Formula  Symmetry  Method  Result  experiment
monoclinic RbPb2Cl5  P2_1/c  PBE0  calculated smallest direct gap 5.47 eV  band gap = 4.83 eV (monoclinic)
fcc Pt  -  r2SCAN+D3  C33 348 GPa; C44 62.1 GPa; C66 62.1 GPa  C44 = 76.5 GPa (fcc)
hexagonal Fe2BP3O12  P6_3/m  HSE  formation energy from the elements -2.23 eV per atom  -
c-Zr3N4  I-43d  DFT-LDA  formation energy from the elements -1.91 eV per atom  -
Tl4CdI6  P4/mnc  LAK  formation energy from the elements -0.81 eV per atom  -
hexagonal Sc3In  P6_3/mmc  AM05  lattice parameter a 6.351 Å; unit-cell edge length c 5.136 Å  a = 6.421, c = 5.183 Å (D0_19)
hexagonal FeGe  P6/mmm  MS2  formation energy from the elements -0.17 eV per atom  -
YAB (YAl3(BO3)4)  R32  r2SCAN, Reuss's bound, as under hydrostatic pressure  K_0 197 GPa  -